Calculated properties

r²SCAN with HSE06 band edges predicts that a lithium-on-zinc substitution (Li_Zn) in ZnSnF6 (zinc hexafluorostannate) in R-3, #148 (remark: further charges may be stable) has a PL FWHM (300 K, electron capture, initial charge 0) of 0.85 eV.